aqueous reaction with reactants H<sub>2</sub>O<sub>2</sub> and SiH(GeH<sub>3</sub>)(SiH<sub>3</sub>)<sub>2</sub> and products H<sub>2</sub>O and Si(OH)(GeH<sub>3</sub>)(SiH<sub>3</sub>)<sub>2</sub>, non-ionized species at 1 mol·L⁻¹ in pure water, solvent not modeled explicitly
functional: r2SCAN-D4/SMD//B3LYP-D4
remark: checked against only a few measurements
ΔG<sub>rxn</sub> at 25 °C: -389.1 kJ mol⁻¹

the aqueous reaction H3PO4 + GeH2(OH)(SiH3) → H2O + P(O)(OH)2(OGeH2SiH3), undissociated molecules at 1 mol/L in pure water, no explicit solvent
functional: PBE0-D3(BJ)/SMD//B3LYP-D4
remark: checked against only a few measurements
ΔG<sub>rxn</sub> at 25 °C: -12.8 kJ mol⁻¹